Within r2SCAN on r2SCAN+rVV10 geometries, a free-standing HfO$_{2}$ slab (parent phase: polar orthorhombic Pca21, orientation: (101), cation layers: 5) (bare slab, polar direction along c) (remark: not checked against measurements; includes the effect of the field from its faces' net charge; it may have no barrier to the lower form; only metastable) is found to have a surface excess energy per unit area relative to the parent crystal, averaged over both sides of 2.141 J/m² and a ΔE vs. bulk monoclinic (P21/c) of 1034.4 meV per cation.

a free-standing ZrO$_{2}$ slab (parent phase: polar orthorhombic Pca21, orientation: (001), cation layers: 6) (polar axis: c, cell area: 27 Å², HCl uptake: 1 per face per cell, face labels: as-cut polarization) was studied in r2SCAN+rVV10 (remark: not checked against measurements; the film left that phase as it relaxed, and what it became depends on the search), where its surface excess energy per unit area relative to the parent crystal and gaseous HCl at 0 K, averaged over both sides equals 0.777 J/m² and its energy above the monoclinic bulk (space group P21/c), with HCl referenced to the free molecule at 0 K equals 250.4 meV per cation.